[PBEsol] Co4PtPd2Ni3 [P4mm], at 10 GPa: lattice constant a = 2.552 Å, lattice constant c = 17.51 Å, density = 11.93 g/cm³, mean distance to the nearest neighbour = 2.453 Å, shortest distance from Pt to its first shell of neighbours = 2.552 Å, longest distance from Pt to its first shell of neighbours = 2.779 Å
[r²SCAN] AgInSeS [#160]: formation energy = -0.50 eV per atom
[HSE06+D3] gallium(II) sulfide (GaS) [#166], at 1 GPa: change in volume = -4.077 %
[r²SCAN] Cd4HgS4Te [Cm] (remark: doubtful): hole mass (harmonic mean over directions) = 0.510 m_e
[HSE06] YCo2Si2 [#139]: calculated band gap = 0.00 eV
[PBEsol] In3Ga3PSb5 [#6], +2.4% axial strain in the [001] direction: volume = 30.4 Å³ per atom
[r²SCAN] TaAu5 [#65]: density = 18.37 g/cm³, mean distance to the nearest neighbour = 2.788 Å, lattice constant a = 4.409 Å, lattice constant b = 11.97 Å, lattice constant c = 3.993 Å, mean distance from the Au site to its 12 nearest neighbours = 2.928 Å
[N12] platinum pernitride (PtN2) [#205], (111)-plane biaxial strain: -1.5%, cell clamped out of plane (remark: doubtful): mean electron effective mass = 0.76 electron masses